Computed values

At the HSE06 on r²SCAN geometries level, an O atom (bonded to 1 In and 2 Ga; 2.94 Å from the defect) at interstitial H (charge -1; as H on metal; nearest metals In at 1.8 Å, Ga at 2.7 Å, In at 2.9 Å, Ga at 3.3 Å and Ga at 3.7 Å) in amorphous multicomponent oxide with In, Ga and Zn cations in a mole ratio of 2:2:1 (remark: such values missed their lab check; a learned potential made the glass; usually not the lowest form at this charge; includes a lasting rearrangement of the glass) shows a NQCC C_Q for ¹⁷O of 5.83 MHz. At the r²SCAN+rVV10 level, the reaction HBr(g) → Br(surface) + 1/2 H2(g) on Br/NiSi(010) (coverage 0.9 atoms nm⁻², clean starting surface, Pnma cell with b shortest) (cell area 1.13 nm²) (remark: not checked against measurements; the starting surface has a lower form) shows a mean differential reaction energy over the range from zero to this coverage of -1.72 eV. At the PBE0-D3(BJ)/SMD//B3LYP-D4 level, the aqueous oxidation of the Si-H bond of Si(OH)-H on an edge of a ten-atom cage cut from silicon and capped with H, as on a (100) face (a cluster model of silicon) by H2O2 (reactants plus 3 explicit H2O, etchant conc. 1 M, multistep oxidative route) (remark: this method missed its lab check) shows a reactant-complex free energy at 25 °C, referenced to the free reactants of 17.1 kJ/mol, a ΔG of the adduct intermediate with respect to the separate reactants at 25 °C of 72.7 kJ/mol, a Gibbs energy at 25 °C of the second activated complex (formation of H–O, scission of Si–H and O–O, transfer of hydrogen) taking the separated reactants as zero of 102.6 kJ/mol and a ΔG_PC relative to isolated reactants (T = 25 °C) of -418.2 kJ/mol. At the PBE0-D3(BJ) on r²SCAN+rVV10 geometries level, one Ne atom in organosilicate glass (SiCOH) with CH3/Si = 1/3 (Si30C10O55H30 model) (deepest energy well in a single cell, centered 2.94 Å from the closest atom of the undisturbed matrix, with a closest contact of 2.95 Å between Ne and H) (remark: not checked against measurements; the glass is a bond-switching model) shows a solution energy E_sol (gas-phase reference, negative = bound) of -0.07 eV. At the r²SCAN+rVV10 level, Hf0.5Zr0.5O2 in the polar orthorhombic Pca2_1 structure with Y replacing 3.12% and Ga replacing 3.12% of the cations, charge-balanced by vacancies on 1.56% of the O sites (fully relaxed (zero stress), one Hf15Zr15YGaO63 SQS realization, single ferroelectric domain, Voigt axes 1 ∥ long lattice vector and 3 ∥ P counted from fluorite) (remark: not checked against measurements) shows a d33 of -1.9 pm/V, a d31 of -1.8 pm/V, a d32 of -2.4 pm/V, a d15 of -1.8 pm/V, a d24 of 9.6 pm/V and an effective d33,f of a film clamped by its substrate, along c of -3.21 pm/V. According to r2SCAN, one H atom captured by and sitting in an O vacancy of amorphous InGaZnO4 (+1 charge state, H–In bond lengths 1.91 Å and 1.95 Å, shortest H···O distance 2.53 Å) (remark: a learned potential made the glass; this method's wavenumbers just missed their lab check) has a maximum harmonic vibrational wavenumber of H of 1485 cm⁻¹ and a Bader charge on H of -0.47 e. According to B2GP-PLYP-D3(BJ)//ωB97X-D3(BJ), gaseous Al(OSiH3) (name: (siloxo)aluminium) (remark: not checked against measurements) has a first vertical ionization energy of 9.00 eV and an adiabatic IE of 8.79 eV. According to HSE06, an interstitial F atom (F_i) in orthorhombic Ta3N5 has a shortest F–Ta bond length, q = -1 of 2.15 Å. According to harmonic transition-state theory on optB88-vdW//rev-vdW-DF2, the reaction CH3C(O)CHC(CH2)O* → CH3CCHC(CH2)O* + O* on Co/Si-terminated CoSi(100) precovered with 15.4 Si per nm² (1.17 nm² cell) (remark: the same calculation in rev-vdW-DF2 missed its lab check on clean surfaces' barriers; the surface itself rearranges; an adsorbed state may be short-lived; the layer rearranges into a higher form than its reference, and a lower one may exist) has a log10(k_f/s⁻¹) at 200 °C of 9.7, a log10(k_f/s⁻¹) at 300 °C of 10.3 and a log10(k_f/s⁻¹) at 400 °C of 10.7. According to ωB97M-V/SMD//B3LYP-D4, the second intermediate in the aqueous cleavage of the Si-N bond of Si(CH3)(NH2)2-NHSiH3 (a cluster model of SiCN) by acid hydrolysis with H3O⁺ (3 further explicit waters, etchant at 1 mol/L, associative path; at this point: adduct) has a Wiberg bond index of the Si–N bond to the leaving group of 0.77, a net atomic charge of the silicon centre from intrinsic atomic orbitals of 1.66 e, a q_IAO(leaving N) of -1.17 e and a Wiberg bond index of the newly formed Si–O bond of 0.51. According to a collision-limit estimate on CCSD(T)//PBE0-D3(BJ), the gas-phase reaction Pt(CO)3(PF3) → Pt(CO)2(PF3) + CO (remark: not checked against measurements) has an upper-limit estimate of log10(k_∞ / s⁻¹) at T = 200 °C of 12.6. According to HSE06 + Boltzmann transport with a constant mean free path, Hf5Ir3 (space group P6_3/mcm) (relaxed using the r2SCAN functional) (remark: not checked against measurements) has an orbital contribution to the transverse MR ratio (3-axis avg., B·λ = 100 T·nm) of 4.5 %, an orbital contribution to the transverse MR ratio (3-axis avg., B·λ = 1000 T·nm) of 95 %, a longitudinal orbital MR (three-axis average, field × mean free path = 100 T nm) of 1.9 % and a longitudinal orbital MR (three-axis average, field × mean free path = 1000 T nm) of 22 %. At the r²SCAN on PBEsol geometries level, randomly placed Al atoms on Pd sites in PdAl (space group P213) (6.2 per 100 lattice sites, or 12% of the Pd sites) shows an approx. Al share of PDOS(E_F) of 21 % and an approx. Pd share of PDOS(E_F) of 79 %. At the HSE06+rVV10 on r²SCAN+rVV10 geometries level, one Au atom on free-standing monolayer 1H-WS2 with two neighbouring empty S columns (remark: the same calculation in r2SCAN+rVV10 missed its lab check; a lower state that displaces an atom of the sheet isn't counted) shows an E_sheet + E_free atom − E_sheet+atom at the most stable site of 3.40 eV and a most favourable site energy, adatom on the perfect sheet taken as zero of -2.67 eV. At the r²SCAN-D4//ωB97X-D3(BJ) level, the gas-phase dissociative ionization e⁻ + HfF4(NMe3) → HfF4 + NMe3⁺ + 2 e⁻ (remark: not checked against measurements) shows a thermochemical onset at 0 K of 8.66 eV. At the transition-state theory with Eckart tunneling on PBE0-D3(BJ)//ωB97X-D3(BJ) level, the gas-phase oxygen transfer Ru(chd)(CO)2 + N2O → RuO(chd)(CO)2 + N2 (chd: 1,3-cyclohexadiene) (remark: the same calculation in ωB97M-V missed its lab check on rates; a lower saddle may exist) shows a log10 of the high-pressure-limit rate constant (cm³ molecule⁻¹ s⁻¹) at 100 °C of -31.7, a log10 of the high-pressure-limit rate constant (cm³ molecule⁻¹ s⁻¹) at 200 °C of -27.8, a log10 of the high-pressure-limit rate constant (cm³ molecule⁻¹ s⁻¹) at 300 °C of -25.3 and a log10 of the high-pressure-limit rate constant (cm³ molecule⁻¹ s⁻¹) at 400 °C of -23.5. According to HSE06 ΔSCF on r²SCAN+rVV10 geometries, an N atom (in NH; bonded to H, and to F and 2 Al of the surface) of reacted NH (turned into FHN (with F from the slab, on Al)) on fluorinated α-Al2O3(0001) surface with 15.3 bridging F atoms per nm² (θ = 0.73 nm⁻²) (remark: its lab check passed, but had no case like this; other products may be lower) has an E_B(N 1s) (adsorbate-free surface E_vac = 0, calibrated to one experimental line) of 407.00 eV. At the RPBE//r²SCAN+rVV10 level, the reaction Hf* + 4 F* + HNMe2(g) → Hf vacancy + HfF3(NMe2)(g) + HF(g) at a top Hf atom (originally bonded to 6 F) on HfF4 (100) surface (cell area 1.52 nm²) (remark: r2SCAN+rVV10 missed its lab check on which materials etch) shows an overall energy of reaction per atom etched of 1.98 eV. According to transition-state theory on RPBE//r²SCAN+rVV10, the reaction SiH2Cl* → SiH2* + Cl* (decomposition of an adsorbed fragment; the group's Cl moves to a surface Si atom that is three or more bonds from its site, and its Si atom bonds to a surface Si atom that is two bonds from its site) at the two atoms of one dimer (Si-SiH2Cl and Si-Cl) on otherwise clean Si(001)-2×1, with one C atom in the nearest like top site that isn't bonded to the site (2.36 nm² cell) (remark: r2SCAN+rVV10 missed its lab check on barriers; a state with two lone dangling bonds may have a lower, spin-polarized form) has a log k (base 10, s⁻¹), 400 °C of 5.2, a log k (base 10, s⁻¹), 600 °C of 6.7, a log k (base 10, s⁻¹), 800 °C of 7.7 and a log k (base 10, s⁻¹), 1000 °C of 8.3. According to PBEsol, B-doped wurtzite Al0.67Sc0.33N with B on 8.33% of cation sites ((0001) film, biaxial strain ε = -2%, one quasi-random cation arrangement in an Al28Sc16B4N48 cell) (remark: not checked against measurements) has an a of 3.187 Å and a unit-cell parameter c of 5.026 Å. At the r²SCAN+rVV10 level, a neutral As atom on Si's site in clean Si(001)-2×1 with its top two layers of Ge (surface supercell of 2.36 nm²) (remark: this method missed its lab check; the reference has a trapped carrier, so it depends on that one's depth) shows a layer-9-to-layer-3 segregation energy, inter-row position, negative values favour segregation of -0.20 eV, a segregation energy from the ninth to the third atomic layer (under a dimer row), negative if favourable of -0.49 eV, an E_seg(9→4), inter-row site, negative = favourable of -0.19 eV, an E(layer 4, under a dimer row) − E(layer 9) of -0.32 eV and a segregation energy from layer 9 to layer 6, negative if favorable of -0.15 eV. According to r²SCAN with spin–orbit coupling, ZrAs2 (space group Pnma) (geometry optimized at the r²SCAN level, axis convention b < a < c) has an a-axis ρ₀λ figure of merit in the constant-mean-free-path approximation of 49.7 ×10⁻¹⁶ Ω m², a product of bulk resistivity and electron mean free path for current along b, with constant mean free path of 73.4 ×10⁻¹⁶ Ω m², a product of bulk resistivity and electron mean free path for current along c, with constant mean free path of 154 ×10⁻¹⁶ Ω m² and a ρλ product (constant mean free path, from the direction-averaged conductivity) of 74.6 ×10⁻¹⁶ Ω m². According to HSE06-D3//r²SCAN+rVV10, SiMe2(NMe2)2 adsorbed on fluorinated β-Ga2O3(010), with 2.9 terminal F and 8.7 bridging F per nm² (undissociated, 0.73 molecules/nm²) (remark: not checked against measurements; the surface is metastable, as it has a lower form) has a binding energy to the surface (negative if bound) of -2.22 eV. According to HSE06, Gd-doped wurtzite Al0.75Sc0.25N with Gd on 2.08% of cation sites (relaxed lattice parameters and positions (zero stress), one Al35Sc12GdN48 SQS, no configurational averaging) (remark: the same calculation in r2SCAN+rVV10 missed its lab check) has a thickness-mode electromechanical coupling coefficient kt² of 15.9 %.